Simulation summary

When Ba₃CoO₅ in I4/mcm is calculated with r²SCAN+SOC, the Co orbital moment for magnetization along the c axis is 0.042 μB and the cobalt orbital moment m_orb for S ∥ a is 0.037 μB.
When YCuAuGa₂ in P4/nmm is calculated with r2SCAN meta-GGA, the electric field gradient V_zz at Au is -7.23 ×10²¹ V/m², the electric field gradient asymmetry η at the gold nucleus is 0.00, the absolute value of the nuclear quadrupole coupling constant of gold is 95.7 MHz and the highest NQR transition frequency for Au is 47.8 MHz.